First-principles data

optB88-vdW on rev-vdW-DF2 geometries run on clean copper (111) surface, ordered monolayer of the sulfonic acid C6H6O3S (R-SO3H → RSO3* + ½ H2, R = phenyl), 2-molecule cell, 5.21 molecules/nm² (remark: this kind of calculation missed its lab check; such changes were mostly too negative; noisy by about 0.05 eV) finished: change in work function on coating = -1.85 eV